Simulation summary

At the r2SCAN level, MnP-type PtGe (001) [Pnma, no. 62] (12.1-Å-thick slab) shows a work function of 4.70 eV.

At the LDA level, the (0001) surface of Zr3C2 [R-3c] (5.4 Å film) (remark: doubtful: it includes the strain energy of another functional's geometry) shows a surface energy of 2.47 J/m².

At the rev-vdW-DF2 level, a two-dimensional crystal of ordered Hf₀.₇₅Zr₀.₂₅S₀.₅SeTe₀.₅ shows a formation energy of -1.25 eV per atom.

According to PBEsol, a phosphorus substitutional on carbon in Ge₃C [P4̄m2, no. 115] (1 of 8 replaced) has a lattice constant a of 3.688 Å, a lattice constant c of 10.28 Å, a mean distance from the doped site to its 4 nearest neighbours of 2.383 Å and a change in volume per atom of 3.628 %.

At the PBE level, TaHfN₂ [P6̄m2, no. 187] shows a lattice constant a of 3.043 Å, a lattice constant c of 5.573 Å, a density of 14.40 g/cm³, a mean distance to the nearest neighbour of 2.228 Å and a shortest distance between two atoms of 2.214 Å.

According to PBEsol, a neutral aluminum antisite on the arsenic site (site 1 of 4) in ordered Ga₀.₅Al₀.₅As₀.₅Sb₀.₅ [Pm, no. 6] (32-atom supercell, referenced to the pure elements) has a formation energy of 2.57 eV.

At the PBE level, omega-Zr (0001) (11.5-Å-thick slab) shows a mean distance to the nearest neighbour of 2.992 Å, a distance between the film's outermost nuclei of 9.085 Å and a shortest distance between two atoms of 2.912 Å.

According to PBEsol, the neutral arsenic vacancy (4-fold site) in ZrZn₄P₂As₂ [P4/mmm, no. 123] (36-atom supercell, referenced to the pure elements) has a formation energy of 2.87 eV.

At the r2SCAN level, V substituting for Ti (11-fold site) in Ti [P6/mmm] (1 in 36) shows a density of states within about 0.4 eV of the Fermi level of 1.015 states/eV per atom.

At the PBE level, Mo₂AlKO₈ (101̄0) [P3̄m1, no. 164] (9.7-Å-thick slab) shows a mean distance to the nearest neighbour of 1.817 Å, a distance between the film's outermost nuclei of 11.34 Å and a shortest distance between two atoms of 1.677 Å.

According to PBEsol, the neutral niobium vacancy (site 1 of 2) in NbSiC₂ [P3m1, no. 156] (simulation box of 32 atoms) has a mean outward shift of the defect site's first shell of neighbours of 0.093 Å and a largest shift of a host atom of 0.111 Å.

According to PBEsol, β-Ga₂O₃ (100) [C2/m, no. 12] (17.9-Å-thick slab) has an ionization energy of 7.07 eV.

At the r2SCAN level, Fe₃C [R3̄c, no. 167] (remark: doubtful: it includes the strain energy of another functional's geometry) shows a formation energy of 0.16 eV per atom. In the lab, Fe3C (Pnma) shows a formation enthalpy of 25.1 kJ/mol (298 K).

At the r2SCAN level, a tungsten substitutional on tantalum in ordered Ta₀.₅Nb₀.₅C [R3̄m, no. 166] (1 of 8 replaced) shows a substitution energy of 1.87 eV.

According to r2SCAN, Ta2NbN3 [P-6] (remark: doubtful) has a density of states within about 0.4 eV of the Fermi level of 0.133 states/eV per atom.

At the r2SCAN+rVV10 level, a sheet of Fe2SSe [P21/m] (3 layers) (remark: doubtful) shows a work function of 4.76 eV.